Computed values

r2SCAN+rVV10 with HSE06 band edges gives a barium vacancy (V_Ba) in BaY2Te4 (Pnma) (optimal growth conditions for forming the defect) (remark: further charges may be stable) a formation energy with Fermi level in mid gap of 0.57 eV.
r2SCAN+U predicts that the (011) surface of anapaite (Ca2Fe(PO4)2·4H2O) (outermost layer CaH, subsurface 2 O) has a surface energy of 0.77 J/m2.
HSE predicts that the (112) surface of CdSO4 (Cmcm) (outermost layer O, subsurface O and O, from the bulk band edges) has an electron affinity of 3.99 eV.
HSE predicts that As on Te's site in InGeTe3 (P-31m) (remark: further charges may be stable) has a transition level above valence band (+2/-1) of 0.25 eV and a transition level below conduction band (+2/-1) of 0.80 eV.
r²SCAN gives the (0001) surface of Ti5Si3 (P63/mcm) (outermost layer a half-occupied layer of Ti, subsurface Ti3Si3) a work function of 3.18 eV. As measured, Ti5Si3 (P63/mcm) has a work function of 3.71 eV.
HSE predicts that the (101) surface of Na5H29I2O24 (P-1) (outermost layer 3 H, subsurface H, from the bulk band edges) has an ionization energy of 7.07 eV.
r2SCAN+U predicts that the (110) surface of MgFeCrO4 (Imma) (outermost layer a half-occupied layer of Mg, subsurface 2 O, from the bulk band edges) has an ionization energy of 4.93 eV.
r²SCAN gives the hydrogen-tantalum pair (H_i–Ta_Hf) in HfO2 (Pca21) (remark: some electrons of Ta_Hf–H_i(-5) may be the host's own; some electrons of Ta_Hf–H_i(-6) may be the host's own; Ta_Hf–H_i(-6) may not be converged) a transition level above valence band (-5/-6) of 4.87 eV.
HSE gives the (11-20) surface of HgTe (P3221) (ending in Te over 2 Hg (out of 3 Hg) and Te, from the bulk band edges) an ionization energy of 5.35 eV. When HgTe (F-43m) is measured, the ionisation energy is 5.5 eV (photoelectric threshold).
r²SCAN gives the (103) surface of tetragonal BaNi2As2 (I4/mmm) (ending in Ni over As) a tensile surface stress averaged over directions of 0.2 N/m.
r²SCAN gives the scandium-niobium pair (Sc_Zr–Nb_Zr) in monoclinic ZrO2 a binding energy (positive if they attract) (Nb_Zr(+1) + Sc_Zr(-1) → Nb_Zr–Sc_Zr(0)) of 0.25 eV, a binding energy (positive if they attract) (Nb_Zr(0) + Sc_Zr(-1) → Nb_Zr–Sc_Zr(-1)) of 0.04 eV and a binding energy (positive if they attract) (Nb_Zr(-1) + Sc_Zr(-1) → Nb_Zr–Sc_Zr(-2)) of -0.14 eV.
PBE0 gives the nitrogen-aluminum pair (N_O–Al_La) in hexagonal La2O3 (P-3m1) (remark: Al_La–N_O(+5) may not be converged; the host may rearrange around N_O(+5); N_O(+5) may not be converged) a binding energy (positive if they attract) (Al_La(0) + N_O(+5) → Al_La–N_O(+5)) of 1.80 eV.